| Crystal | Space group | Functional | Remark | ΔH_mix relative to Mn₂Co₂Ni₅ (C2/m) and Mn₂Ir₂Ni₅ (C2/m) [meV per atom] |
|---|---|---|---|---|
| Ni₅IrCoMn₂ | Cm, #8 | LAK | doubtful: it includes the strain energy of another functional's geometry | -13.35 |